| compound | symmetry | system | functional | remark | result |
|---|---|---|---|---|---|
| amorphous-phase In2O3 | - | O atom (bonded to 3 In at 2.07 to 2.14 Å), no defects, quench #1 | LAK on r2SCAN geometries | such values missed their lab check; a learned potential made the glass | NQCC C_Q for ¹⁷O -3.80 MHz |
| hexagonal GaN | - | Ru interstitial, N↑ − N↓ equivalent to 1 μB at q = +1 and 0 μB at q = 0, higher-lying local minimum at q = 0 | r2SCAN | one charge is never the lowest (negative U); one charge would lose its carrier to a band | ΔQ (+1/0) 6.90 amu^½ Å; peak atomic displacement for the +1/0 charge-state pair 0.47 Å |
| 4H-SiC | P6_3mc, no. 186 | Cl–H defect pair (Cl_C–H_i), 4H polytype, charge -1, spin 1/2, on the hexagonal site of C, about C1 symmetry, nucleus: C with 4 Si at 1.88 to 1.91 Å, 4.4 Å from the atom with the most spin | DD-PBE0 on HSE06 geometries | - | isotropic HFCC for ¹³C 22.7 MHz; anisotropic ¹³C HFC A_aniso (A∥ = A_iso + 2A_aniso) 1.75 MHz; Voronoi spin population of the atom 0.017 electrons |
| the gas-phase dissociative electron attachment e⁻ + MgCl(NCO) → Mg(NCO)⁻ + Cl | - | - | CCSD(T)//ωB97X-D3(BJ) | not checked against measurements | E_th (thermochemical, 0 K) 3.07 eV |
| the reaction Co(CO)* → Co* + CO* on Co(0001) | - | - | harmonic transition-state theory on optB88-vdW//rev-vdW-DF2 | the same calculation in rev-vdW-DF2 missed its lab check on barriers | log10 of the forward rate constant in s⁻¹ at 200 °C 12.1; log10 of the forward rate constant in s⁻¹ at 300 °C 12.2; log10 of the forward rate constant in s⁻¹ at 400 °C 12.3; base-10 logarithm of the per-site reverse rate constant in s⁻¹ at 300 °C and unit coverages 10.9 |
| H_Se in free-standing monolayer 2H-MoSe2 | - | - | rev-vdW-DF2 | such values missed their lab check | E(+/0) - E_VBM 0.34 eV; E_CBM - E(+/0) 1.15 eV; ε(+1/0) vs. vacuum -5.19 eV; E(0/−) - E_VBM 1.26 eV; E_CBM - E(0/−) 0.24 eV; ε(0/-1) vs. vacuum -4.28 eV |
| reaction Rh(cod)(Cp)* → Rh(cyclo[CH2CH2CHCHCH2CHCHCH])(Cp)* + H* on Rh(111) precovered with 3.8 NH per nm² | - | 1.57 nm² cell, cod: 1,5-cyclooctadiene | rev-vdW-DF2 | this method missed its lab check on clean surfaces' barriers; it binds differently on the clean surface | transition-state energy relative to that on the clean surface, both referenced to the gas phase 0.37 eV |
| aqueous Si-Ge scission with HF as the etching species (SiF3-GeH3 cluster for SiGe) | - | with 3 extra explicit water molecules and 1 M etchant, via an associative route | ωB97M-V/SMD//B3LYP-D4 | this method missed its lab check | ΔE_elec of the product complex vs. separated reactants -140.0 kJ mol⁻¹ |
| Si(111), with one H on each top Si atom | - | etch step (*Si)3Si• + ClF3(g) → (*Si)3SiF + ClF2(g) (the dangling bond taking F from ClF3), 1.15 nm² cell | r2SCAN+rVV10 | other bonds change too | zero-point energy correction to the reaction energy from separated reactants to separated products -0.03 eV |
| amorphous HfO2/amorphous SiO2 heterostructure | - | Hf atom (bonded to 6 O at 1.92 to 2.58 Å; 2.2 Å from the defect's centre; 4.7 Å into the amorphous HfO2 from the interface) at an O vacancy (charge +2; 5.5 Å into the amorphous HfO2 from the interface) in a stack | PBEsol ΔSCF on HSE06 geometries | atoms' shifts narrowly missed their lab check; one small model of the interface; the frozen core made Hf's shifts 21% too large in test molecules | Hf 4f binding energy shift relative to the average inside the defect-free amorphous HfO2 0.21 eV; Hf 4f ΔBE (initial-state part, ref. mean BE inside a-HfO2 without the defect) 0.21 eV; Hf 4f binding energy shift arising from final-state effects, relative to the average line inside the amorphous HfO2 in the absence of the defect 0.00 eV |
| HNEt2 adsorbed on Ru(0001), with a quarter layer of O in hcp hollows (2×2) | - | coverage 0.99 per nm², intact | r2SCAN+rVV10 | - | surface deformation energy 0.12 eV; adsorbate preparation energy 0.17 eV; adsorbate-surface interaction energy E_int at the adsorbed geometry -1.94 eV; E_c^nl contribution to E_ads -0.56 eV |
| a 2-atom Al cluster on α-cristobalite SiO2(101) with 4.9 F per nm² | - | - | r2SCAN+rVV10 | this method missed its lab check; reactions weren't searched for, so a lower one may exist | ΔE (surface-bond-breaking vs lowest-energy intact configuration) -1.49 eV |